Q: What does ωB97M-V//r2SCAN+rVV10 with a CCSD(T) cluster correction give for the etch step (*O)2SiF2 + HF(g) + H2O(g) → (*O)SiF3 + *OH + H2O(g) (HF breaking the Si-O back bond, with H2O as the proton's relay; once the site has reacted with 1 HF) on α-cristobalite SiO2(101) with 4.9 single silanols per nm² (1.63 nm² cell) (remark: r2SCAN+rVV10 missed its lab check on barriers; the saddle may be that of another motion)?
A: The forward activation barrier starting from the adsorbed reactant is 0.96 eV, the transition-state energy relative to the separated reactants is -0.13 eV and the backward barrier from the adsorbed product state is 0.76 eV.